Calculated properties

Q: What does r2SCAN give for crystalline MoWC2 on amorphous ZrO2 with 4.5 O/nm² between them (remark: a learned potential made the glass)?
A: The workfunction of the detached gate metal is 5.479 eV.

Q: What does r2SCAN give for the crystalline Zr3VN4/a-ZrO2 interface, interfacial oxygen 2 nm⁻² (remark: a learned potential made the glass)?
A: The workfunction of the detached gate metal is 4.715 eV and the work of separation W_sep without relaxation is 4.255 J/m^2.

Q: What does r2SCAN give for CdRu on amorphous ZrO2 (remark: a learned potential made the glass)?
A: The workfunction of the detached gate metal is 3.876 eV and the work of separation W_sep without relaxation is 0.541 J/m^2.

Task: estimate the r2SCAN result for the LaTa/a-Al2O3 interface (remark: a learned potential made the glass).
Answer: workfunction of the detached gate metal 2.722 eV and work of separation W_sep without relaxation 2.721 J/m^2

Q: What does r2SCAN give for the Sn3Ru/a-ZrO2 interface (remark: a learned potential made the glass)?
A: The workfunction of the detached gate metal is 4.320 eV and the work of separation W_sep without relaxation is 0.371 J/m^2.

Task: estimate the r2SCAN result for the crystalline AlTa/a-Al2O3 interface (remark: a learned potential made the glass).
Answer: workfunction of the detached gate metal 4.287 eV and work of separation W_sep without relaxation 2.568 J/m^2

Task: estimate the r2SCAN result for the Y3Tl/a-ZrO2 interface (remark: a learned potential made the glass).
Answer: workfunction of the detached gate metal 3.121 eV

Task: estimate the r2SCAN result for the crystalline Mo3WC4/a-ZrO2 interface (remark: a learned potential made the glass).
Answer: workfunction of the detached gate metal 4.151 eV and work of separation W_sep without relaxation 1.491 J/m^2

Task: estimate the r2SCAN result for largely disordered Mg3V on amorphous HfO2 (remark: a learned potential made the glass).
Answer: workfunction of the detached gate metal 3.554 eV and work of separation W_sep without relaxation 2.488 J/m^2

Q: What does r2SCAN give for the largely disordered MgSr/a-ZrO2 interface, interfacial oxygen 7 nm⁻² (remark: a learned potential made the glass)?
A: The workfunction of the detached gate metal is 3.536 eV.

Task: estimate the r2SCAN result for the crystalline gold/a-Al2O3 interface (remark: a learned potential made the glass).
Answer: workfunction of the detached gate metal 5.268 eV and work of separation W_sep without relaxation 0.455 J/m^2

Task: estimate the r2SCAN result for the crystalline TaAlN2/a-ZrO2 interface (remark: a learned potential made the glass).
Answer: workfunction of the detached gate metal 3.795 eV and work of separation W_sep without relaxation 3.458 J/m^2